Q: What does r²SCAN + spin-orbit coupling give for electron transport in La2ZrO5 (Pnma)?
A: The S at carrier concentration 1e+18 cm⁻³ and T = 300 K is -669 μV/K, the S at carrier concentration 1e+19 cm⁻³ and T = 300 K is -471 μV/K, the S at carrier concentration 1e+20 cm⁻³ and T = 300 K is -275 μV/K and the S at carrier concentration 1e+21 cm⁻³ and T = 300 K is -100 μV/K.

Q: What does r²SCAN + spin-orbit coupling give for holes in the valence band of Nb3S5 (P1) (remark: The undoped crystal's own electrons and holes change the coefficient by 10 μV/K or more up to 10²⁰ per cm³ at 300 K, up to 10²⁰ at 600 K and up to 10²⁰ at 900 K, and the second set's often at heavier doping and lower temperature too. Those values hang on the overlap, and on giving electrons and holes the same relaxation time. r2SCAN can close a real gap. HSE06 gives these bands no gap)?
A: The S at carrier concentration 1e+18 cm⁻³ and T = 300 K is 30 μV/K, the S at carrier concentration 1e+19 cm⁻³ and T = 300 K is 33 μV/K, the S at carrier concentration 1e+20 cm⁻³ and T = 300 K is 57 μV/K and the S at carrier concentration 1e+21 cm⁻³ and T = 300 K is 23 μV/K.

Task: estimate the HSE06 + spin-orbit coupling result for electron transport in InGa2As3 (Cc).
Answer: S at carrier concentration 1e+18 cm⁻³ and T = 300 K -138 μV/K and S at carrier concentration 1e+19 cm⁻³ and T = 300 K -41 μV/K

Q: What does r²SCAN + spin-orbit coupling give for holes in TiP2O6F2 (P-3m1)?
A: The S at carrier concentration 1e+18 cm⁻³ and T = 300 K is 643 μV/K, the S at carrier concentration 1e+19 cm⁻³ and T = 300 K is 445 μV/K, the S at carrier concentration 1e+20 cm⁻³ and T = 300 K is 248 μV/K and the S at carrier concentration 1e+21 cm⁻³ and T = 300 K is 67 μV/K.

Q: What does r²SCAN + spin-orbit coupling give for electrons in HgZnSe2 (Pmn21) (remark: The undoped crystal's own electrons and holes change the coefficient by 10 μV/K or more up to 10¹⁸ per cm³ at 600 K and up to 10¹⁸ at 900 K, and the second set's often at heavier doping and lower temperature too. Those values hang on the gap, and on giving electrons and holes the same relaxation time. r2SCAN usually makes a gap too narrow. HSE06 gives these bands a gap of 0.82 eV)?
A: The S at carrier concentration 1e+18 cm⁻³ and T = 300 K is -137 μV/K and the S at carrier concentration 1e+19 cm⁻³ and T = 300 K is -46 μV/K.

Task: estimate the r²SCAN + spin-orbit coupling result for holes in the valence band of 3R-MoSeS (R3m) (remark: The undoped crystal's own electrons and holes change the coefficient by 10 μV/K or more up to 10¹⁸ per cm³ at 900 K, and the second set's often at heavier doping and lower temperature too. Those values hang on the gap, and on giving electrons and holes the same relaxation time. r2SCAN usually makes a gap too narrow. HSE06 gives these bands a gap of 1.33 eV).
Answer: S at carrier concentration 1e+18 cm⁻³ and T = 300 K 469 μV/K, S at carrier concentration 1e+19 cm⁻³ and T = 300 K 274 μV/K, S at carrier concentration 1e+20 cm⁻³ and T = 300 K 106 μV/K and S at carrier concentration 1e+21 cm⁻³ and T = 300 K 27 μV/K

Q: What does HSE06 + spin-orbit coupling give for holes in the valence band of Ba3ScTe5 (P63/mcm)?
A: The S at carrier concentration 1e+18 cm⁻³ and T = 300 K is -1 μV/K, the S at carrier concentration 1e+19 cm⁻³ and T = 300 K is -1 μV/K, the S at carrier concentration 1e+20 cm⁻³ and T = 300 K is -2 μV/K and the S at carrier concentration 1e+21 cm⁻³ and T = 300 K is 0 μV/K.

Q: What does HSE06 + spin-orbit coupling give for holes in LuOI (P4/nmm)?
A: The S at carrier concentration 1e+18 cm⁻³ and T = 300 K is 577 μV/K, the S at carrier concentration 1e+19 cm⁻³ and T = 300 K is 390 μV/K, the S at carrier concentration 1e+20 cm⁻³ and T = 300 K is 249 μV/K and the S at carrier concentration 1e+21 cm⁻³ and T = 300 K is 111 μV/K.

Q: What does r²SCAN + spin-orbit coupling give for holes in Cs3SiF7 (P4/mbm)?
A: The S at carrier concentration 1e+18 cm⁻³ and T = 300 K is 798 μV/K, the S at carrier concentration 1e+19 cm⁻³ and T = 300 K is 600 μV/K, the S at carrier concentration 1e+20 cm⁻³ and T = 300 K is 401 μV/K and the S at carrier concentration 1e+21 cm⁻³ and T = 300 K is 199 μV/K.

Q: What does r²SCAN + spin-orbit coupling give for electrons in Ba3LaIrO6 (R-3c)?
A: The S at carrier concentration 1e+18 cm⁻³ and T = 300 K is -560 μV/K, the S at carrier concentration 1e+19 cm⁻³ and T = 300 K is -363 μV/K, the S at carrier concentration 1e+20 cm⁻³ and T = 300 K is -173 μV/K and the S at carrier concentration 1e+21 cm⁻³ and T = 300 K is -44 μV/K.

Task: estimate the r²SCAN + spin-orbit coupling result for electron transport in ZnGa2Se4 (P-42m).
Answer: S at carrier concentration 1e+18 cm⁻³ and T = 300 K -264 μV/K, S at carrier concentration 1e+19 cm⁻³ and T = 300 K -102 μV/K and S at carrier concentration 1e+20 cm⁻³ and T = 300 K -54 μV/K

Task: estimate the HSE06 + spin-orbit coupling result for holes in the valence band of BeCdSn2As4 (I-42m).
Answer: S at carrier concentration 1e+18 cm⁻³ and T = 300 K 399 μV/K, S at carrier concentration 1e+19 cm⁻³ and T = 300 K 230 μV/K, S at carrier concentration 1e+20 cm⁻³ and T = 300 K 106 μV/K and S at carrier concentration 1e+21 cm⁻³ and T = 300 K 39 μV/K

Task: estimate the HSE06 + spin-orbit coupling result for holes in the valence band of Li4TaNb3O12 (R3).
Answer: S at carrier concentration 1e+18 cm⁻³ and T = 300 K 704 μV/K, S at carrier concentration 1e+19 cm⁻³ and T = 300 K 507 μV/K, S at carrier concentration 1e+20 cm⁻³ and T = 300 K 316 μV/K and S at carrier concentration 1e+21 cm⁻³ and T = 300 K 162 μV/K

Q: What does r²SCAN + spin-orbit coupling give for electron transport in defect chalcopyrite MgGa2Se4?
A: The S at carrier concentration 1e+18 cm⁻³ and T = 300 K is -299 μV/K, the S at carrier concentration 1e+19 cm⁻³ and T = 300 K is -125 μV/K and the S at carrier concentration 1e+20 cm⁻³ and T = 300 K is -34 μV/K.

Q: What does r²SCAN + spin-orbit coupling give for holes in the valence band of β-RuP4 (remark: The undoped crystal's own electrons and holes change the coefficient by 10 μV/K or more up to 10¹⁸ per cm³ at 900 K, and the second set's often at heavier doping and lower temperature too. Those values hang on the gap, and on giving electrons and holes the same relaxation time. r2SCAN usually makes a gap too narrow. HSE06 gives these bands a gap of 1.92 eV)?
A: The S at carrier concentration 1e+18 cm⁻³ and T = 300 K is 600 μV/K, the S at carrier concentration 1e+19 cm⁻³ and T = 300 K is 403 μV/K, the S at carrier concentration 1e+20 cm⁻³ and T = 300 K is 220 μV/K and the S at carrier concentration 1e+21 cm⁻³ and T = 300 K is 74 μV/K.

Q: What does r²SCAN + spin-orbit coupling give for electron transport in GeAs2 (Pbam) (remark: The undoped crystal's own electrons and holes change the coefficient by 10 μV/K or more up to 10¹⁸ per cm³ at 900 K, and the second set's often at heavier doping and lower temperature too. Those values hang on the gap, and on giving electrons and holes the same relaxation time. r2SCAN usually makes a gap too narrow. HSE06 gives these bands a gap of 1.24 eV)?
A: The S at carrier concentration 1e+18 cm⁻³ and T = 300 K is -378 μV/K, the S at carrier concentration 1e+19 cm⁻³ and T = 300 K is -204 μV/K, the S at carrier concentration 1e+20 cm⁻³ and T = 300 K is -109 μV/K and the S at carrier concentration 1e+21 cm⁻³ and T = 300 K is -43 μV/K.

Task: estimate the r²SCAN + spin-orbit coupling result for electrons in Ba4Ta2WO12 (R3m).
Answer: S at carrier concentration 1e+18 cm⁻³ and T = 300 K -567 μV/K, S at carrier concentration 1e+19 cm⁻³ and T = 300 K -369 μV/K, S at carrier concentration 1e+20 cm⁻³ and T = 300 K -176 μV/K and S at carrier concentration 1e+21 cm⁻³ and T = 300 K -53 μV/K

Task: estimate the r²SCAN + spin-orbit coupling result for holes in Li6MoN4 (P42/nmc).
Answer: S at carrier concentration 1e+18 cm⁻³ and T = 300 K 609 μV/K, S at carrier concentration 1e+19 cm⁻³ and T = 300 K 412 μV/K, S at carrier concentration 1e+20 cm⁻³ and T = 300 K 226 μV/K and S at carrier concentration 1e+21 cm⁻³ and T = 300 K 107 μV/K

Task: estimate the HSE06 + spin-orbit coupling result for electron transport in Sr2NbO3N (Cmcm).
Answer: S at carrier concentration 1e+18 cm⁻³ and T = 300 K -479 μV/K, S at carrier concentration 1e+19 cm⁻³ and T = 300 K -281 μV/K and S at carrier concentration 1e+20 cm⁻³ and T = 300 K -92 μV/K

Task: estimate the r²SCAN + spin-orbit coupling result for electron transport in SiO2 (P21/c).
Answer: S at carrier concentration 1e+18 cm⁻³ and T = 300 K -413 μV/K, S at carrier concentration 1e+19 cm⁻³ and T = 300 K -222 μV/K and S at carrier concentration 1e+20 cm⁻³ and T = 300 K -73 μV/K

Task: estimate the r²SCAN + spin-orbit coupling result for electron transport in chalcopyrite CuAlSe2.
Answer: S at carrier concentration 1e+18 cm⁻³ and T = 300 K -257 μV/K, S at carrier concentration 1e+19 cm⁻³ and T = 300 K -96 μV/K and S at carrier concentration 1e+20 cm⁻³ and T = 300 K -26 μV/K

Task: estimate the HSE06 + spin-orbit coupling result for holes in the valence band of Mg3MoO6 (R3).
Answer: S at carrier concentration 1e+18 cm⁻³ and T = 300 K 680 μV/K, S at carrier concentration 1e+19 cm⁻³ and T = 300 K 483 μV/K, S at carrier concentration 1e+20 cm⁻³ and T = 300 K 294 μV/K and S at carrier concentration 1e+21 cm⁻³ and T = 300 K 144 μV/K

Q: What does HSE06 + spin-orbit coupling give for holes in the valence band of AgNbS3 (Cmcm)?
A: The S at carrier concentration 1e+18 cm⁻³ and T = 300 K is 415 μV/K, the S at carrier concentration 1e+19 cm⁻³ and T = 300 K is 225 μV/K, the S at carrier concentration 1e+20 cm⁻³ and T = 300 K is 73 μV/K and the S at carrier concentration 1e+21 cm⁻³ and T = 300 K is 26 μV/K.

Task: estimate the HSE06 + spin-orbit coupling result for holes in the valence band of BiNbO4 (Cmc21).
Answer: S at carrier concentration 1e+18 cm⁻³ and T = 300 K 695 μV/K, S at carrier concentration 1e+19 cm⁻³ and T = 300 K 498 μV/K, S at carrier concentration 1e+20 cm⁻³ and T = 300 K 304 μV/K and S at carrier concentration 1e+21 cm⁻³ and T = 300 K 151 μV/K

Task: estimate the r²SCAN + spin-orbit coupling result for holes in the valence band of B20 RhSi (P213) (remark: The undoped crystal's own electrons and holes change the coefficient by 10 μV/K or more up to 10²¹ per cm³ at 300 K, up to 10²¹ at 600 K and up to 10²¹ at 900 K, and the second set's often at heavier doping and lower temperature too. Those values hang on the overlap, and on giving electrons and holes the same relaxation time. HSE06 gives these bands no gap).
Answer: S at carrier concentration 1e+18 cm⁻³ and T = 300 K 15 μV/K, S at carrier concentration 1e+19 cm⁻³ and T = 300 K 16 μV/K, S at carrier concentration 1e+20 cm⁻³ and T = 300 K 18 μV/K and S at carrier concentration 1e+21 cm⁻³ and T = 300 K 34 μV/K

Task: estimate the HSE06 + spin-orbit coupling result for electron transport in LaP2 (Cc).
Answer: S at carrier concentration 1e+18 cm⁻³ and T = 300 K -422 μV/K, S at carrier concentration 1e+19 cm⁻³ and T = 300 K -229 μV/K, S at carrier concentration 1e+20 cm⁻³ and T = 300 K -77 μV/K and S at carrier concentration 1e+21 cm⁻³ and T = 300 K -31 μV/K

Task: estimate the r²SCAN + spin-orbit coupling result for electron transport in Cu3ScS3 (R-3) (remark: The undoped crystal's own electrons and holes change the coefficient by 10 μV/K or more up to 10¹⁸ per cm³ at 900 K, and the second set's often at heavier doping and lower temperature too. Those values hang on the gap, and on giving electrons and holes the same relaxation time. r2SCAN usually makes a gap too narrow. HSE06 gives these bands a gap of 1.95 eV).
Answer: S at carrier concentration 1e+18 cm⁻³ and T = 300 K -630 μV/K, S at carrier concentration 1e+19 cm⁻³ and T = 300 K -432 μV/K, S at carrier concentration 1e+20 cm⁻³ and T = 300 K -239 μV/K and S at carrier concentration 1e+21 cm⁻³ and T = 300 K -81 μV/K

Q: What does HSE06 + spin-orbit coupling give for electrons in delafossite AgRhO2 (R-3m)?
A: The S at carrier concentration 1e+18 cm⁻³ and T = 300 K is -566 μV/K, the S at carrier concentration 1e+19 cm⁻³ and T = 300 K is -368 μV/K, the S at carrier concentration 1e+20 cm⁻³ and T = 300 K is -182 μV/K and the S at carrier concentration 1e+21 cm⁻³ and T = 300 K is -54 μV/K.

Q: What does r²SCAN + spin-orbit coupling give for electron transport in LiReO2F4 (P-421m) (remark: The electrons are so heavy that they may hop rather than move in bands, which the calculation assumes)?
A: The S at carrier concentration 1e+18 cm⁻³ and T = 300 K is -830 μV/K, the S at carrier concentration 1e+19 cm⁻³ and T = 300 K is -632 μV/K, the S at carrier concentration 1e+20 cm⁻³ and T = 300 K is -433 μV/K and the S at carrier concentration 1e+21 cm⁻³ and T = 300 K is -234 μV/K.

Task: estimate the r²SCAN + spin-orbit coupling result for holes in the valence band of 6H-Ba3ZnSb2O9.
Answer: S at carrier concentration 1e+18 cm⁻³ and T = 300 K 711 μV/K, S at carrier concentration 1e+19 cm⁻³ and T = 300 K 513 μV/K, S at carrier concentration 1e+20 cm⁻³ and T = 300 K 322 μV/K and S at carrier concentration 1e+21 cm⁻³ and T = 300 K 145 μV/K

Task: estimate the r²SCAN + spin-orbit coupling result for electrons in RbV3O8 (P21/m).
Answer: S at carrier concentration 1e+18 cm⁻³ and T = 300 K -652 μV/K, S at carrier concentration 1e+19 cm⁻³ and T = 300 K -454 μV/K, S at carrier concentration 1e+20 cm⁻³ and T = 300 K -256 μV/K and S at carrier concentration 1e+21 cm⁻³ and T = 300 K -73 μV/K

Q: What does r²SCAN + spin-orbit coupling give for electrons in Cu2MoO4 (Fd-3m) (remark: The undoped crystal's own electrons and holes change the coefficient by 10 μV/K or more up to 10¹⁹ per cm³ at 900 K, and the second set's often at heavier doping and lower temperature too. Those values hang on the gap, and on giving electrons and holes the same relaxation time. r2SCAN usually makes a gap too narrow. HSE06 gives these bands a gap of 1.94 eV)?
A: The S at carrier concentration 1e+18 cm⁻³ and T = 300 K is -702 μV/K, the S at carrier concentration 1e+19 cm⁻³ and T = 300 K is -505 μV/K, the S at carrier concentration 1e+20 cm⁻³ and T = 300 K is -316 μV/K and the S at carrier concentration 1e+21 cm⁻³ and T = 300 K is -173 μV/K.